compound & symmetry & theory & result \\
\hline
LaMgCu2Si2 & P-3m1 & r²SCAN & ΔHf -0.5 eV/atom \\
Fr2NaSb & P63/mmc & r2SCAN+rVV10 & hole effective mass mh* in the (001) plane 2.5 m₀; hole eff. mass (c direction) 7.3 m₀ \\
Ag3MoBr6Cl2 & C2/m & r2SCAN+U+rVV10 & volume per atom 26 Å³ per atom \\
Ni14GeAs & P4/mmm & r²SCAN & saturation magnetization 0.52 T; spin polarization at the Fermi level -71 % \\
NiCoMnTe3 & P21/m & r2SCAN+rVV10 & partial DOS of Ni 3d states at EF per eV and Ni atom 0.49; partial DOS of Co 3d states at EF per eV and Co atom 0.49; partial DOS of Mn 3d states at EF per eV and Mn atom 0.20; partial DOS of Te 5s states at EF per eV and Te atom 0.007; partial DOS of Te 5p states at EF per eV and Te atom 0.32 \\
CrV2O6 & P-1 & r2SCAN+U shifted to the HSE06 gap & calculated absorption edge offset above Eg 0.03 eV; photon energy at which the direct absorption coefficient reaches 10 μm⁻¹ 3.15 eV; absorption coefficient at 589 nm from direct transitions 0.00 per μm; photovoltaic efficiency limit of a 0.5 μm film from direct optical transitions 11.6 % \\
Yb2NCl3 & P-1 & r²SCAN & magnetic moment 0.2 μ_B/atom \\
Ac3NpO6Cl3 & P63/m & HSE06 & calculated energy band gap 3.2 eV \\
Mn2CrS6 & C2/m & r2SCAN+rVV10 & Cr quadrupolar coupling constant CQ (absolute value) 1.44 MHz; maximum chromium nuclear quadrupole resonance (NQR) frequency 0.772 MHz \\
NaTl2PaS4 & P2/m & HSE06 & calculated energy band gap 1.7 eV \\
CsAgCeBr6 & P-31c & r2SCAN+rVV10 shifted to the HSE06 gap & calculated absorption edge offset above Eg 0.11 eV; photon energy at which the direct absorption coefficient reaches 10 μm⁻¹ 2.07 eV; absorption coefficient at 589 nm from direct transitions 21 per μm; photovoltaic efficiency limit of a 0.5 μm film from direct optical transitions 15.0 % \\
BaSr4U3O14 & Cmce & r²SCAN & EFG tensor eigenvalue Vzz for Ba 11.3 ×10²¹ V/m²; Ba quadrupolar asymmetry parameter ηQ 0.33; Ba quadrupolar coupling constant CQ (absolute value) 64.5 MHz; maximum barium nuclear quadrupole resonance (NQR) frequency 32.8 MHz \\